Calculated properties

The reaction [C4H7O2]* + Ru(EtCp)2 → EtCp* + [C4H7O2]Ru(EtCp) (Ru(EtCp)2 = bis(ethylcyclopentadienyl)ruthenium) at a full inhibitor layer of butanoic acid (bound by nPrCOOH + OH* → C4H7O2* + H2O; 0.7 per nm²) on SiOCH model surface of methylated a-SiO2 (2.8 Si-CH3/nm², 1.4 OH/nm²) (surface cell area 1.45 nm², p = 10 Pa) was studied in transition-state theory on optB88-vdW//r2SCAN+rVV10 (remark: not checked against measurements; a higher saddle may lie on the way; from a constrained structure, not a true saddle; one patch of a glass that a learned potential made; the slab may have a lower form; with estimated vibrations), where its lg(k/s⁻¹) for the reaction starting from the adsorbed state, 250 °C equals -14.0.

The reaction [C4H10O3P]H* + MoO2Cl2 → [C4H10O3P]MoOCl2(OH)* at a full inhibitor layer of butylphosphonic acid (bound by BuPO3H2 + OH* → PC4H10O3* + H2O; 4.5 per nm²), less one molecule per cell, on m-ZrO2(-111) hydroxylated with 4.5 bridging OH nm⁻² (surface cell area 1.33 nm², p = 10 Pa) was studied in transition-state theory on HSE06-D3(BJ)//r2SCAN+rVV10 (remark: not checked against measurements; an unconfirmed saddle; the reference layer relaxed to a lower form; with estimated vibrations), where its lg(k/s⁻¹) for the reaction starting from the adsorbed state, 400 °C equals 0.3.

Within transition-state theory on optB88-vdW//r2SCAN+rVV10, the reaction Mo(NtBu)2(NMe2)2 → Mo(NtBu)2(NMe2)* + NMe2* (Mo(NtBu)2(NMe2)2 = bis(tert-butylimido)bis(dimethylamido)molybdenum) at a full inhibitor layer of butanal (bound by butanal → C4H7O* + ½ H2; 5.6 per nm²), less one molecule per cell, on bare TiN(100) (1.78 nm² cell, gas at 10 Pa) (remark: not checked against measurements; an unconfirmed saddle; with estimated vibrations) is found to have a lg(k/s⁻¹) for the reaction starting from the adsorbed state, 250 °C of -13.2.

Within transition-state theory on HSE06-D3(BJ)//r2SCAN+rVV10, the reaction N-H* + Ru(EtCp)2 → N-Ru(EtCp)* + EtCpH (Ru(EtCp)2 = bis(ethylcyclopentadienyl)ruthenium) at a full inhibitor layer of pivalic acid (bound by tBuCOOH + NH2* → C5H9O2* + NH3; 3.4 per nm²) on a-Si3N4 surface bearing 4.3 NH2 groups and 4.3 NH groups per nm² (surface cell area 1.16 nm², p = 10 Pa) (remark: not checked against measurements; a structure isn't fully relaxed; from a constrained structure, not a true saddle; its edge-sharing tetrahedra may be unusually reactive; one patch of a glass that a learned potential made; the slab has a lower form; with estimated vibrations) is found to have a lg(k/s⁻¹) for the reaction starting from the adsorbed state, 250 °C of -84.5.

The reaction O-[C3H9Si]* + Hf(NMe2)4 → O-Hf(NMe2)3* + [C3H9Si]NMe2 (Hf(NMe2)4 = tetrakis(dimethylamido)hafnium) at a full inhibitor layer of (dimethylamino)trimethylsilane (bound by SiMe3(NMe2) + H* → SiC3H9* + C2H7N; 2.7 per nm²) on non-crystalline Al2O3 with 7.2 surface OH groups per square nanometer (surface cell area 1.11 nm², p = 10 Pa) was studied in transition-state theory on rev-vdW-DF2//r2SCAN+rVV10 (remark: not checked against measurements; from a constrained structure, not a true saddle; one patch of a glass that a learned potential made; the slab has a lower form; the true top may be higher; with estimated vibrations), where its lg(k/s⁻¹) for the reaction starting from the adsorbed state, 250 °C equals -12.9.

The reaction [CH3S]* + Ru(EtCp)2 → EtCp* + [CH3S]Ru(EtCp) (Ru(EtCp)2 = bis(ethylcyclopentadienyl)ruthenium) at a full inhibitor layer of methanethiol (bound by MeSH → CH3S* + ½ H2; 6.3 per nm²) on bare Ru(0001) slab (surface cell area 1.57 nm², p = 10 Pa) was studied in transition-state theory on rev-vdW-DF2//r2SCAN+rVV10 (remark: not checked against measurements; from a constrained structure, not a true saddle; with estimated vibrations), where its lg(k/s⁻¹) for the reaction starting from the adsorbed state, 250 °C equals -28.9.

The reaction benzotriazole → C6H4N3* + H* (by N-H scission) on bare Mo(110) slab (surface cell area 1.12 nm², p = 10 Pa) was studied in transition-state theory on rev-vdW-DF2//r2SCAN+rVV10 (remark: this method missed its lab check on sticking probabilities; with estimated vibrations), where its lg(k/s⁻¹) for the reaction starting from the adsorbed state, 250 °C equals 5.0.

The reaction O-[C3H9Si]* + HfCp(NMe2)3 → O-Hf(C5H5)(NMe2)2* + [C3H9Si]NMe2 (HfCp(NMe2)3 = (cyclopentadienyl)tris(dimethylamido)hafnium) at a full inhibitor layer of (dimethylamino)trimethylsilane (bound by SiMe3(NMe2) + H* → SiC3H9* + C2H7N; 2.5 per nm²) on non-crystalline HfO2 with 6.7 surface OH groups per square nanometer (surface cell area 1.19 nm², p = 10 Pa) was studied in transition-state theory on ωB97M-V//r2SCAN+rVV10 (remark: not checked against measurements; a higher saddle may lie on the way; from a constrained structure, not a true saddle; one patch of a glass that a learned potential made; the true top may be higher; with estimated vibrations), where its lg(k/s⁻¹) for the reaction starting from the adsorbed state, 250 °C equals -15.7.

Within transition-state theory on ωB97M-V//r2SCAN+rVV10, the reaction [C5H7O2]* + Ru(EtCp)2 → EtCp* + [C5H7O2]Ru(EtCp)* (Ru(EtCp)2 = bis(ethylcyclopentadienyl)ruthenium) at a full inhibitor layer of acetylacetone (enol) (bound by Hacac + OH* → C5H7O2* + H2O; 3.1 per nm²) on non-crystalline Ta2O5 with 4.7 surface OH groups per square nanometer (surface cell area 1.27 nm², p = 10 Pa) (remark: not checked against measurements; a higher saddle may lie on the way; crowded by its periodic images; from a constrained structure, not a true saddle; one patch of a glass that a learned potential made; the constraint may raise the top; the slab has a lower form; with estimated vibrations) is found to have a lg(k/s⁻¹) for the reaction starting from the adsorbed state, 250 °C of -32.8.

The reaction O-H* + RuCpEt(CO)2 → O-RuEt(CO)2* + CpH (RuCpEt(CO)2 = dicarbonyl(cyclopentadienyl)(ethyl)ruthenium) on non-crystalline TiO2 with 4.1 surface OH groups per square nanometer (surface cell area 1.46 nm², p = 10 Pa) was studied in transition-state theory on rev-vdW-DF2//r2SCAN+rVV10 (remark: this method missed its lab check on sticking probabilities; a higher saddle may lie on the way; one patch of a glass that a learned potential made; with estimated vibrations), where its lg(k/s⁻¹) for the reaction starting from the adsorbed state, 250 °C equals 1.7.

Within transition-state theory on HSE06-D3(BJ)//r2SCAN+rVV10, the reaction HfCl4 → HfCl3* + Cl* at a full inhibitor layer of butanethiol (bound by BuSH + OH* → C4H9S* + H2O; 5.7 per nm²) on native oxide of Co metal (wurtzite CoO(0001) model, 5.7 bridging OH groups per nm²) (surface cell area 1.40 nm², p = 10 Pa) (remark: not checked against measurements; a structure isn't fully relaxed; from a constrained structure, not a true saddle; with estimated vibrations) is found to have a lg(k/s⁻¹) for the reaction starting from the adsorbed state, 250 °C of -17.6.

Within transition-state theory on ωB97M-V//r2SCAN+rVV10, the reaction BuSH → SBu* + H* (by S-H scission; BuSH = butanethiol) on model native oxide of W: a-WO3, 4.1 OH nm⁻² (surface cell area 1.46 nm², p = 10 Pa) (remark: r2SCAN+rVV10 missed its lab check on sticking probabilities; one patch of a glass that a learned potential made; with estimated vibrations) is found to have a lg(k/s⁻¹) for the reaction starting from the adsorbed state, 250 °C of -0.2.

The reaction SiCl4 → SiCl3* + Cl* (opening one of the surface's Si-Si bonds) on Si(100)-(2×1) with H-Si-Si-H surface dimers (one H per dimer atom) (surface cell area 1.18 nm², p = 10 Pa) was studied in transition-state theory on ωB97M-V//r2SCAN+rVV10 (remark: r2SCAN+rVV10 missed its lab check on sticking probabilities; other bonds change too; with estimated vibrations), where its lg(k/s⁻¹) for the reaction starting from the adsorbed state, 250 °C equals -10.5.

The reaction HfCp(NMe2)3 → Hf(C5H5)(NMe2)2* + NMe2* (HfCp(NMe2)3 = (cyclopentadienyl)tris(dimethylamido)hafnium) at a full inhibitor layer of 1,3-dimethylimidazol-2-ylidene (bound by IMe → C5H7N2* + ½ H2; 3.4 per nm²) on bare Cu(111) slab (surface cell area 1.48 nm², p = 10 Pa) was studied in transition-state theory on rev-vdW-DF2//r2SCAN+rVV10 (remark: not checked against measurements; a surface atom is drawn up, over an unknown barrier; from a constrained structure, not a true saddle; with estimated vibrations), where its lg(k/s⁻¹) for the reaction starting from the adsorbed state, 250 °C equals -22.2.

Within transition-state theory on rev-vdW-DF2//r2SCAN+rVV10, the reaction MoCl5 → MoCl4* + Cl* at a full inhibitor layer of aniline (bound by aniline + OH* → C6H6N* + H2O; 2.7 per nm²), less one molecule per cell, on amorphous MoO3 slab with a surface OH density of 4.1 per nm², modeling the native oxide on molybdenum (surface cell area 1.46 nm², p = 10 Pa) (remark: not checked against measurements; a structure isn't fully relaxed; from a constrained structure, not a true saddle; one patch of a glass that a learned potential made; with estimated vibrations) is found to have a lg(k/s⁻¹) for the reaction starting from the adsorbed state, 400 °C of 4.7.

Within transition-state theory on optB88-vdW//r2SCAN+rVV10, the reaction [C5H4N]* + HfCp(NMe2)3 → NMe2* + [C5H4N]Hf(C5H5)(NMe2)2* (HfCp(NMe2)3 = (cyclopentadienyl)tris(dimethylamido)hafnium) at a full inhibitor layer of pyridine (bound by pyridine → C5H4N* + ½ H2; 4.7 per nm²) on bare W(110) slab (surface cell area 1.48 nm², p = 10 Pa) (remark: not checked against measurements; from a constrained structure, not a true saddle; with estimated vibrations) is found to have a lg(k/s⁻¹) for the reaction starting from the adsorbed state, 250 °C of -52.7.